DFT results

| Crystal | Symmetry | Method | E_f [eV per atom] |
|---|---|---|---|
| rhombohedral Hf₂InC | R3̄m, No. 166 | r²SCAN | -0.79 |
| rhombohedral Gd₃LuGe₄O₁₄ | R3̄m, No. 166 | r²SCAN | -2.79 |
| wolframite-type InVO4 | P2/c | HSE06 | -2.02 |
| orthorhombic VB₄ | Pnnm, No. 58 | r²SCAN | -0.32 |